Q: What does rev-vdW-DF2 give for the surface dissociation step AlH(CH3)F* + * → Al(CH3)F* + H* on Al/Ru-terminated RuAl(110)?
A: The Al-H distance in the transition state (breaking bond) is 2.51 Å, the magnitude of the transition state's imaginary frequency (rigid slab) is 418 cm-1, the net Bader charge on the adsorbate in the transition state is 0.13 e and the zero-point correction to the forward barrier is -0.06 eV.

Task: estimate the rev-vdW-DF2 result for the reaction AlH(CH3)2* → Al(CH3)2* + H* on Al-terminated θ-CuAl2(001) precovered with 6.8 I per nm² (1.46 nm² cell) (remark: the surface itself rearranges; the layer rearranges into a higher form than its reference, and a lower one may exist).
Answer: Al-H distance in the transition state (breaking bond) 2.47 Å, magnitude of the transition state's imaginary frequency (rigid slab) 100 cm-1, net Bader charge on the adsorbate in the transition state -0.14 e and zero-point correction to the forward barrier -0.06 eV